When a defect pair of O on the C site and P on the Si site in 4H-SiC (4H structure, net charge +2, Cs-symmetric geometry) is calculated with r2SCAN, the average P–C bond length over 3 bonds to the defect P is 1.788 Å, the average O–Si bond length over 3 bonds to the defect O is 1.845 Å and the total spin magnetic moment is 1 μ_B.